Task: estimate the HSE06 + one-dimensional multiphonon theory result for B on C's site next to Mg on Si's site in 4H-SiC [P63mc] (on the quasi-cubic site of C and the quasi-cubic site of Si, net spin 1 μB at charge +2 and 2 μB at charge +1) (remark: it has rearranged away from the named sites; one charge is never the lowest (negative U); the same atoms are lower as another defect; from an extrapolated curve; other routes probably dominate; such values missed their lab check badly, and real capture can be far faster).
Answer: hole capture cross-section σp at 150 K via direct multiphonon emission, defect charge q = +1 before capture 2.9e-24 cm², hole capture cross-section σp at 450 K via direct multiphonon emission, defect charge q = +1 before capture 3.4e-22 cm², direct multiphonon hole capture coefficient at 300 K for the defect in charge state +1 4.2e-16 cm³/s and activation energy of the hole capture cross section near 300 K for charge state +1 0.12 eV